DFT results

Q: What does PBEsol give for Al$_4$P$_3$As [#160] (at a pressure of 2 GPa)?
A: The lowest optical phonon at the zone centre (negative if imaginary) is 65.01 cm⁻¹, the mean lattice thermal conductivity at 300 K is 42.43 W/(m K), the lattice thermal conductivity across the c axis at 300 K is 49.94 W/(m K) and the mean lattice thermal conductivity at 300 K with a single isotope of each element is 42.43 W/(m K).

Q: What does BLYP give for LuCuO2 [R-3m]?
A: The lowest optical phonon at the zone centre (negative if imaginary) is 101.9 cm⁻¹.